1. amorphous In-Ga-Zn oxide (In:Ga:Zn = 1:1:2), O atom (bonded to 3 In and 1 Zn at 1.95 to 2.23 Å), defect-free, quenched sample 8: HSE06 on r2SCAN geometries (remark: such values missed their lab check; a learned potential made the glass) quadrupole coupling C_Q of ¹⁷O -1.91 MHz
2. ferroelectric t-BaTiO3(001) (P4mm) between (001)-oriented platinum plates with no voltage across them, BaO-terminated, 17 cation planes thick, fcc Pt electrodes lattice-matched to the film, sharp monodomain model, top interface's terminal cations fully replaced by La, P pointing down, away from the top interface: LDA on r2SCAN+rVV10 geometries (remark: the same calculation in HSE06 missed its lab check) electron barrier (interface that the polarization points away from) 0.79 eV, electron barrier (interface that the polarization points toward) 0.93 eV, hole barrier (interface that the polarization points away from) 0.99 eV, hole barrier (interface that the polarization points toward) 0.85 eV
3. MeOH adsorbed on fluorinated bixbyite Y2O3(111), with 9.3 F per nm², molecular adsorption, coverage 0.52 nm⁻²: ωB97M-V//r2SCAN+rVV10 (remark: not checked against measurements; one of several forms of this termination) adsorption energy (negative if bound) -0.94 eV
4. bare Au(111), ordered monolayer of the amine C10H6F17N (R-NH2 → RNH2*, R = 1H,1H,2H,2H-perfluorodecyl), 2.29 molecules per nm², 1 per cell: optB88-vdW on rev-vdW-DF2 geometries (remark: not checked against measurements; without the herringbone reconstruction) reaction energy per molecule (from the uncoated surface and the gas, negative if favourable) -1.82 eV
5. baddeleyite (ZrO2), substitutional Ir on the Zr site, total magnetization (μB): 0 for q = -1, 1 for q = -2: r2SCAN (remark: a lower electronic state was found; one charge is never the lowest (negative U); one vibration describes it poorly; the carrier changes its orbital on the way; the host also self-traps holes; from an extrapolated curve; such barriers missed their lab check, and real ones can be far lower) Marcus capture barrier (hole capture at charge -2) 0.19 eV
6. the reaction SiHF* → SiF* + H* on Co/Si-terminated CoSi2(110): r2SCAN+rVV10//rev-vdW-DF2 (remark: the same calculation in rev-vdW-DF2 missed its lab check) activation barrier from the adsorbed reactant 0.12 eV
7. amorphous multicomponent oxide with In, Ga and Zn cations in a mole ratio of 2:1:2, H on metal at an O vacancy holding two H (charge 0): r2SCAN (remark: such values missed their lab check, which had only other elements; a learned potential made the glass; some sites include a lasting rearrangement of the glass) size of the quadrupole coupling C_Q of ²H (mean over 14 sites) 0.060 MHz, size of the quadrupole coupling C_Q of ²H (lowest of 14 sites) 0.027 MHz, size of the quadrupole coupling C_Q of ²H (highest of 14 sites) 0.087 MHz, scatter (1σ) of the size of the quadrupole coupling C_Q of ²H (over 14 sites) 0.016 MHz
8. reaction Ta(CH3C(CH2)(CH3)N)(N(CH3)2)3* → Ta(N(CH3)2)3* + CH3C(CH2)(CH3)N* on N-terminated ε-TaN(10-11): RPBE//rev-vdW-DF2 activation barrier from the adsorbed reactant 1.85 eV
9. amorphous multicomponent oxide with In, Ga and Zn cations in a mole ratio of 4:1:1, O atom (bonded to 2 In and 1 Ga; 1.58 Å from the defect) at interstitial H (charge -1; as a hydroxyl; nearest metals Ga at 2.5 Å, Ga at 2.5 Å, In at 2.6 Å, In at 2.7 Å and In at 2.8 Å): HSE06 on r2SCAN geometries (remark: such values missed their lab check; a learned potential made the glass; the structure isn't a minimum in HSE06; metals trap two of the electrons, and in HSE06 such forms are almost never as stable as charge +1) quadrupole coupling C_Q of ¹⁷O -4.24 MHz
10. clean Ru(0001), band of the umbrella of CH3 bonded to Pt (the higher in wavenumber of 2 such; one mode per cell) at the reacting site after the step Pt(MeCp)Me3 → C9H15Pt* + H* (Pt(MeCp)Me3 dissociates at a C-H bond of the ring's methyl), computational cell 1.0 nm² in area: r2SCAN+rVV10 (remark: not checked against measurements; the product may have lower forms) infrared intensity (per cell, field normal to the surface) 27 km/mol
11. clean (010) face of beta-Ga2O3, etch step *GaF + HF(g) → *GaF-F + H (on 1 O), where F is shared with Ga (HF splitting its H-F bond; once the site has reacted with 1 HF), simulation box with 1.37 nm² in-plane area: r2SCAN+rVV10 (remark: the surface is metastable, as it has a lower form) calculated gap of the thin slab with its surface states (before the step) 1.86 eV
12. Si4O5N2 on Si(001), Si atom (bonded to 1 H at 1.47 Å, 2 O at 1.61 to 1.62 Å and 1 N at 1.72 Å; 1.9 Å from the defect's centre; 4.6 Å into the amorphous Si4O5N2 from the other interface) at an O vacancy (charge +1; spin moment 1 μB; 4.7 Å into the amorphous Si4O5N2 from the interface) in a stack: HSE06 (remark: one small model of the interface; atoms move off their sites; a bond of the stack has broken) intrinsic-atomic-orbital (IAO) charge of Si (ground state) 1.53 e
13. clean Ta(110), C atom (bonded to 3 H and N; one of 6 alike) of intact adsorbed HfCp(NMe2)3, surface concentration Γ = 0.81 nm⁻²: PBEsol ΔSCF on r2SCAN+rVV10 geometries (remark: its lab check passed, but had no case like this; partly dissociated, with a bond stretched by over 18%) core-level C 1s binding energy (from the Fermi level, calibrated to one measured line) 285.65 eV
14. zinc-blende GaAs [F-43m], Fe on Ga's site, in its lowest form at each charge: HSE06 (remark: a doubtful electronic state) change in formation energy at a hydrostatic volume change of -1.5% (charge -1, Fermi level at the valence band top) 7 meV, change in formation energy at a hydrostatic volume change of +1.5% (charge -1, Fermi level at the valence band top) -8 meV, change in formation energy at -2% biaxial strain in the (001) plane (charge -1, Fermi level at the valence band top) -102 meV, change in formation energy at +2% biaxial strain in the (001) plane (charge -1, Fermi level at the valence band top) -170 meV, change in formation energy at -1% strain under uniaxial stress along [110] (charge -1, Fermi level at the valence band top) -63 meV, change in formation energy at +1% strain under uniaxial stress along [110] (charge -1, Fermi level at the valence band top) -33 meV
15. interstitial phosphorus impurity just beneath the (100) face of iridium, P: 1.7 at./nm², strongest-binding site 2.15–4.3 Å deep: RPBE on rescaled rev-vdW-DF2 geometries (remark: the same calculation in rev-vdW-DF2 missed its lab check on pure metals; the real surface reconstructs, unlike this one; a host atom moved far off its site) absorption energy (P taken from gaseous PH3 minus 3/2 H2, negative if exothermic) 1.69 eV
16. reaction chd* → cyclo[CH2CHCHCHCHCH]* + H* on Mo(110) precovered with 2.3 acac per nm², 1.75 nm² cell, acac: acetylacetonate, chd: 1,3-cyclohexadiene: r2SCAN+rVV10//rev-vdW-DF2 (remark: the same calculation in rev-vdW-DF2 missed its lab check on clean surfaces' barriers; the layer has a lower arrangement that the search missed; the clean surface's cell may differ in width) energy of the transition state less that on the clean surface, both relative to the gas 1.16 eV
17. reaction Al(N(CH3)2)3* → Al(N(CH3)2)2* + N(CH3)2* on Al/Cu-terminated η2-CuAl(001) (axes b < c < a): optB88-vdW//rev-vdW-DF2 (remark: the same calculation in rev-vdW-DF2 missed its lab check) activation barrier from the adsorbed reactant 0.91 eV, energy of the transition state relative to the gas-phase reactant -2.24 eV
18. Sc/W co-substituted Pca2₁ ZrO2 (Sc on 6.25% of cation sites, W on 3.12% of cation sites), σ = 0, single SQS configuration, Zr29Sc2WO64: r2SCAN+rVV10 mean static permittivity (at fixed strain) 25.6, static permittivity along the long axis a (at fixed strain) 21.6, static permittivity along b (at fixed strain) 27.5, static permittivity along the polar axis c (at fixed strain) 27.8
19. gaseous ZnMe(OAc), name: (acetato)(methyl)zinc: binary-encounter-Bethe (BEB) theory on G0W0 levels//ωB97X-D3(BJ) (remark: not checked against measurements) electron-impact ionization rate coefficient (Maxwellian electrons, kT = 2 eV) 2e-16 m³/s, electron-impact ionization rate coefficient (Maxwellian electrons, kT = 3 eV) 1.9e-15 m³/s, electron-impact ionization rate coefficient (Maxwellian electrons, kT = 5 eV) 1.4e-14 m³/s, electron-impact ionization rate coefficient (Maxwellian electrons, kT = 10 eV) 7.9e-14 m³/s
20. F⁻-induced Zr–O bond scission in the ZrO2 model cluster Zr(OH)3-OZr(OH)3 in water, 1 explicit waters added, 1 mol/L etchant, incoming group attaches to the metal first: ωB97M-V/SMD//B3LYP-D4 (remark: this method missed its lab check; the metal has fewer neighbors than in many solids, so may react far more easily than its film; the metal may hold too few waters; with so few waters the barrier may be far off; ωB97M-V's barriers on metals are below measured ones; forms with a further bridge, which can be much lower, were left out) gas-phase electronic part of the Gibbs energy barrier at 25 °C 39.2 kJ/mol, continuum solvation part of the Gibbs energy barrier at 25 °C 15.0 kJ/mol, zero-point part of the Gibbs energy barrier at 25 °C 1.5 kJ/mol, thermal enthalpy part of the Gibbs energy barrier at 25 °C -4.9 kJ/mol, entropic (-TΔS) part of the Gibbs energy barrier at 25 °C 10.5 kJ/mol
21. V_Si defect in the near-interface region of SiO2-on-Si0.75Ge0.25(110) with Si0.75Ge0.25 pseudomorphically strained to Si, Si0.75Ge0.25 side of interface 2, d = 6.5 Å, NN = 2 Ge + 2 Si: TASK (remark: one site in one model; the same calculation in HSE06 missed its lab check) transition level above valence band of Si0.75Ge0.25 (0/-1) 0.45 eV
22. gaseous RuO2I, name: iododioxoruthenium: binary-encounter-Bethe (BEB) theory on G0W0 levels//ωB97X-D3(BJ) (remark: not checked against measurements) electron-impact ionization rate coefficient (Maxwellian electrons, kT = 2 eV) 3.6e-16 m³/s, electron-impact ionization rate coefficient (Maxwellian electrons, kT = 3 eV) 2.9e-15 m³/s, electron-impact ionization rate coefficient (Maxwellian electrons, kT = 5 eV) 1.9e-14 m³/s, electron-impact ionization rate coefficient (Maxwellian electrons, kT = 10 eV) 9.2e-14 m³/s
23. diamond cubic Si [Fd-3m, No. 227], pair made of interstitial Si and a Bi substitutional, spin magnetic moments of 1 and 0 μB in charge states +2 and +1, respectively, metastable in charge state +2: HSE06 (remark: one charge is never the lowest (negative U); the pair isn't bound at some charges; one vibration describes it poorly; such values missed their lab check) Huang Rhys factor (charge +2, from the geometry of charge +1) 25, effective phonon energy (charge +2, along the +2/+1 configuration coordinate) 11 meV, Huang Rhys factor (charge +1, from the geometry of charge +2) 27, effective phonon energy (charge +1, along the +2/+1 configuration coordinate) 19 meV, emission width at 0 K (electron capture at charge +2) 0.15 eV
24. 3C-GaP, interstitial H atom, spin magnetic moments of 1 and 0 μB in charge states 0 and -1, respectively, metastable in charge state 0: r2SCAN (remark: one charge is never the lowest (negative U)) mass-weighted displacement ΔQ between the charge states (0/-1) 4.63 amu^½ Å, largest displacement of an atom between the charge states (0/-1) 0.49 Å
25. amorphous multicomponent oxide with In, Ga and Zn cations in a mole ratio of 2:3:1, O atom (bonded to 2 In and 2 Ga; to 1 In and 2 Ga without the defect; 2.42 Å from the defect) at interstitial H (charge -1; as H on metal; nearest metals Ga at 1.9 Å, Ga at 2.0 Å, In at 2.0 Å, Zn at 2.6 Å and In at 3.3 Å): HSE06 on r2SCAN geometries (remark: such values missed their lab check; a learned potential made the glass; usually not the lowest form at this charge) quadrupole coupling C_Q of ¹⁷O 4.46 MHz
26. 3C-Ag, pair made of a monovacancy and an In substitutional, at the lowest point of the migration energy curve: r2SCAN (remark: a rival form or path lies close; the same calculation in PBEsol missed its lab check) relaxation volume -1.6 Å³
27. Si-Si bond-breaking attack of OH⁻(aq) on the SiH2(SiH3)-SiH3 cluster model of silicon, microsolvated by 4 extra waters, 1 mol/L etchant, associative route: B3LYP-D4/C-PCM (remark: this method missed its lab check) Gibbs energy rise at 25 °C (between the two points that set ωB97M-V's barrier) 74.4 kJ/mol
28. Ba/W co-substituted Pca2₁ ZrO2 (Ba on 3.12% of cation sites, W on 3.12% of cation sites), zero stress, one Zr30BaWO64 SQS supercell, coherent switching path through the t-phase: r2SCAN+rVV10 mean travel of the anions relative to the cations 0.570 Å, effective charge of an anion over its travel -1.96 e
29. ZnO(10-10) (wurtzite), fluorinated, 11.9 F per square nanometre, Cl atom (bonded to Hf, and to Zn of the surface) of intact adsorbed HfCl4, surface concentration Γ = 0.75 nm⁻²: PBEsol ΔSCF on r2SCAN+rVV10 geometries (remark: its lab check passed, but had no case like this; the surface is metastable, as it has a lower form; at best metastable, as a reacted form is lower; a bond of the surface opens) core-level Cl 2p3/2 binding energy (from the vacuum level of the adsorbate-free surface, calibrated to one measured line) 205.69 eV
30. TaB2 [P6/mmm, No. 191], substitutional Pd on the Ta site: RPBE on r2SCAN geometries (remark: not checked against measurements) solution energy (against bulk Pd and bulk Ta) 2.23 eV
31. fluorinated monoclinic HfO2(001), with 7.6 bridging F per nm², S atom (bonded to 2 H, and to Hf of the surface; donating an H bond to O) of intact adsorbed H2S, coverage 0.95 per nm²: r2SCAN+rVV10 (remark: one of several forms of this termination; the surface is metastable, as it has a lower form) shortest bond length S-H 1.35 Å, longest bond length S-H 1.36 Å, bond length S-Hf (to the surface) 2.79 Å, hydrogen-bond length from H to its acceptor (donated to O) 1.98 Å, height above the adsorbate-free surface's top heavy atom 1.5 Å
32. glassy InGaZnO4, In atom (bonded to 6 O; 3.23 Å from the defect) at an O vacancy with one H 4.1 Å away (charge -1; as H on metal; the missing O was bonded to 2 Ga and 1 Zn; the metals nearest to the vacant site are In at 2.0 Å, In at 2.1 Å, In at 2.4 Å, Ga at 2.8 Å and Ga at 3.5 Å): HSE06 on r2SCAN geometries (remark: such values missed their lab check, which had only other elements; a learned potential made the glass; it may ionize in a larger cell; metals trap two of the electrons, and in HSE06 such forms are almost never as stable as charge +1) quadrupole coupling C_Q of ¹¹⁵In 177 MHz